Task: estimate the DFT-r2SCAN result for Cl substituting for Ir at the Σ3 (111)[1$\bar{1}$0] symmetric tilt grain boundary in IrAl with the CsCl structure (substituting on the most compressed Ir site, one solute atom per 0.62 nm²) (remark: not checked against measurements; the solute relaxes over 1 Å off that site).
Answer: E$_{seg}$ relative to a substitutional site in bulk IrAl (negative if bound) -0.99 eV